Calculated properties

* Pd$_2$Ga$_2$Al in P$\bar{3}$m1: DFT (PBEsol) V/N 15.9 Å³/atom
* LiHSe in Ama2: r2SCAN+D4 enthalpy of formation -0.74 eV/atom
* Zr2HgI2Br2 in C2/m: PET-OMAD-S (machine-learned potential) lowest zone-centre optic mode frequency (negative when imaginary) 10.09 cm⁻¹
* Na$_2$La$_2$SeS$_3$ in Cm: r2SCAN+D3(BJ)-ATM hole eff. mass (directional harmonic avg.) 1.164 m_0
* NaBiS$_2$ in R3m: hybrid DFT (HSE06) V/N 24.4 Å³/atom
* AgCuIn$_2$ in Amm2: mBEEF (remark: doubtful) mean Fermi speed 12.00 10⁵ m/s
* Ag$_2$HgPbTe$_4$ in I$\bar{4}$2m: DFT (PBEsol) (remark: without LO-TO splitting) highest-frequency Γ mode without LO–TO splitting 147 cm⁻¹
* Sb$_3$GaN$_2$As$_2$ in Amm2: DFT (r2SCAN) calculated E$_{gap}$ 0.00 eV
* YHBrI in P6$_3$mc, under an applied pressure of 1 GPa: HSE06+D3 (remark: without LO-TO splitting) highest-frequency Γ mode without LO–TO splitting 1053 cm⁻¹
* Ti$_2$BiSbAs$_2$ in Cm: DFT (PBEsol) density of states within about 0.4 eV of the Fermi energy 0.377 states/eV per atom, maximum zone-centre phonon frequency ω$_{max}$ of the modelled cell 308.9 cm⁻¹, enthalpy of mixing ΔH$_{mix}$ from the Fmm2 end members Ti$_2$BiSb$_3$ and Ti$_2$BiAs$_3$ 9.740 meV atom⁻¹
* Ba4MgZn in P4/mmm: SCAN+rVV10 density of states within about 0.2 eV of the Fermi energy 0.985 states/eV per atom
* Ba3S2Se in P-3m1: DFT (r2SCAN) hole eff. mass (directional harmonic avg.) 0.621 m_0
* Cs3K3BrCl2I3 in Cm: PET-OMAD-S (machine-learned potential) shear sound speed (polycrystalline) 1.291 km/s, Debye temperature from elastic wave velocities 123.0 K
* Ta$_4$W in R$\bar{3}$m, under uniaxial strain of -4.5% in the [11$\bar{2}$0] direction: DFT (r2SCAN) (remark: without LO-TO splitting) highest-frequency Γ mode without LO–TO splitting 182 cm⁻¹
* YScAl2N4 in P4/mmm: RS-DDH calculated E$_g$^dir 1.685 eV
* BiInO$_3$ in Cm: hybrid DFT (HSE06) calculated E$_{gap}$ 3.75 eV